PBE0-D3(BJ) run on gas-phase reaction BMe3(PMe3) → BMe3 + PMe3 (remark: this method missed its lab check) finished: bond strength as the dissociation enthalpy at T = 298 K = 84.4 kJ mol⁻¹, reaction entropy at 298 K and 1 bar = 187 J/(mol K)
LAK on r²SCAN geometries run on InGaZnO4 (amorphous, low density, 4.75 g/cm³), O atom (bonded to 1 In, 1 Ga and 1 Zn at 1.80 to 2.10 Å), defect-free, melt-quenched sample 2 (remark: such values missed their lab check; a learned potential made the glass) finished: C_Q(¹⁷O) = 3.21 MHz
r2SCAN meta-GGA run on non-crystalline In–Ga–Zn oxide with [In]:[Ga]:[Zn] = 2:1:1, O atom (bonded to 4 In; 3.78 Å from the defect) at an O vacancy (charge +2; the missing O was bonded to 1 In and 2 Ga; nearest metals Ga at 2.3 Å, In at 2.5 Å, Ga at 2.6 Å, In at 3.1 Å and In at 3.6 Å) (remark: not checked against measurements; a learned potential made the glass; without the cell's charged background, about 0.2 eV higher per unit of positive charge; with the core hole its sign may differ) finished: initial-state contribution to the O 1s binding energy shift from the average over O atoms in the defect-free film = -0.19 eV, O 1s binding energy shift in the initial-state approximation, relative to the same atom without the defect = -0.59 eV
r²SCAN+rVV10 run on antipolar orthorhombic (Pbca) ZrO2 with Al on 6.25% of the cation sites, Ce on 3.12% of the cation sites and compensating vacancies on 1.56% of the O sites, stress-free, one quasi-random Zr29Al2CeO63 cell (remark: not checked against measurements) finished: calculated VBM–CBM gap (counting any defect levels) = 2.2 eV
a collision-limit estimate on CCSD(T)//PBE0-D3(BJ) run on gas-phase reaction PtCl → Pt + Cl (remark: not checked against measurements; spin-orbit coupling is treated only roughly; a ground state's spin is unsure; the program warned about an electronic state) finished: log10 of the upper limit to the high-pressure-limit rate constant (s⁻¹) at 200 °C = -15.5, log10 of the upper limit to the high-pressure-limit rate constant (s⁻¹) at 300 °C = -10.2, log10 of the upper limit to the high-pressure-limit rate constant (s⁻¹) at 400 °C = -6.5
r²SCAN+rVV10 run on free-standing (111) slab of polar orthorhombic (Pca21) ZrO2 with 8 cation layers, polar c axis, OH⁻ groups added to the positive face and H⁺ ions to the negative face, 1 of each per 46 Å² surface cell (remark: not checked against measurements) finished: surface formation energy (mean of both faces, relative to the crystal and free H2O at 0 K) = 1.2 J m⁻², relative energy (references: bulk monoclinic P21/c and free H2O, 0 K) = 243.1 meV per cation, total energy of the corresponding bulk phase relative to the bulk m-phase (P21/c) = 34.8 meV per cation, energy of reaction of the pristine film with H2O, per charge pair formed on its faces (negative if exothermic) = -2.934 eV
B3LYP-D4/C-PCM with no outer waters run on uncharged aqueous species [YCl2(OH)(H2O)4], seven-coordinate pentagonal bipyramid, singlet spin state finished: minimum Y–Cl bond length = 2.728 Å, length of the longest yttrium–chlorine bond = 2.749 Å, Y–O(hydroxo) bond length = 2.086 Å, shortest Y–OH2 bond length = 2.428 Å, longest Y–water bond distance = 2.438 Å
PBEsol ΔSCF on r²SCAN+rVV10 geometries run on hydroxylated anatase TiO2(001), with 4.7 terminal OH per nm², surface O atom (bonded to H and Ti, and to Ti of the adsorbate; donating an H bond to O; 0.2 Å below the adsorbate-free surface's top heavy atom) beside the adsorbed product of the step O-Ti(NMe2)3* + H2O → O-Ti(NMe2)2(OH)* + HNMe2 (earlier: Ti(NMe2)4 binds at O-H and loses NMe2 as HNMe2), coverage 0.78 per nm² (remark: its lab check passed, but had no case like this; the real surface's full reconstruction is left out; the product may have lower forms) finished: O 1s XPS peak position on a binding-energy scale zeroed at the adsorbate-free surface's vacuum level and calibrated with one measured line = 536.77 eV, XPS chemical shift of O 1s from the substrate component = 1.09 eV
r²SCAN+rVV10 run on pristine copper (111) substrate, C atom (bonded to 3 H and N; one of 2 alike) of intact adsorbed 1,3-dimethylimidazol-2-ylidene, adsorbate coverage of 1.14 per nm² finished: min. C-H bond distance = 1.09 Å, largest bond length d(C–H) = 1.10 Å, bonded C–N distance = 1.45 Å, height above the topmost non-hydrogen atom of the adsorbate-free surface = 2.8 Å
PBEsol ΔSCF on r²SCAN+rVV10 geometries run on bare Co(0001), surface Co atom (bonded to H and 9 Co, and to Si of the adsorbate; 0.1 Å above the adsorbate-free surface's top heavy atom; one of 4 alike) beside reacted Si2H6 (split into H4Si2 (on Co) and 2 × H (on Co)), coverage 1.19 per nm² (remark: its lab check passed, but had no case like this; its calibration, in a metal, may not carry over; other products may be lower; about the mean of a spin-split line) finished: Co 2p3/2 core-level binding energy relative to E_F (calibrated against one experimental peak) = 778.30 eV
HSE06-D3(BJ) on r²SCAN+rVV10 geometries run on one sulfur atom on suspended graphene containing a single carbon vacancy (remark: barely checked against measurements) finished: adsorption energy at the most favorable site (isolated-atom reference, positive if exothermic) = 7.49 eV
ωB97M-V//ωB97X-D3(BJ) run on gas-phase ion-pair formation e⁻ + In(CH2Ph)Cl2 → In(CH2Ph)Cl⁺ + Cl⁻ + e⁻ (remark: not checked against measurements) finished: E_th (thermochemical, 0 K) = 7.04 eV